DFT results

## MoWMg2N4 (#187)
SevenNet-0 (machine-learned potential) results
remark: without LO-TO splitting
ω_max(Γ): 798 cm^-1

## Cd2Pb4Se5Te (#164)
PET-OMat-S (machine-learned potential) results
remark: without LO-TO splitting
ω_max(Γ): 144 cm^-1

## NbTi3C2N2 (#160)
PET-OMat-S (machine-learned potential) results
remark: without LO-TO splitting
ω_max(Γ): 657 cm^-1

## Al3Cu2Lu (#191)
PET-OMat-S (machine-learned potential) results
remark: without LO-TO splitting
ω_max(Γ): 464 cm^-1